{"compound": "a-InGaZnO4 (cooling rate 3 K/ps)", "system": "In atom (neighbours O at 2.03, 2.10, 2.13, 2.15 and 2.22 Å; nearest metal Ga at 3.09 Å; 2.47 Å from the defect) at an O vacancy (charge +1; the missing O was bonded to 1 In and 2 Ga; nearest metals Ga at 1.8 Å, Ga at 2.0 Å, In at 2.5 Å, In at 3.2 Å and Ga at 3.7 Å)", "method": "HSE06 on r2SCAN geometries", "remark": "not checked against measurements; a learned potential made the glass; this method's Ga and In couplings were 30 to 70% too small in two measured radicals; the isotropic part lacks core polarization; this form is never the stable one in HSE06", "isotropic ¹¹⁵In hyperfine coupling [MHz]": -21.6, "principal ¹¹⁵In hyperfine value (smallest in size) [MHz]": -13.3, "principal ¹¹⁵In hyperfine value (middle in size) [MHz]": -25.6, "principal ¹¹⁵In hyperfine value (largest in size) [MHz]": -25.9}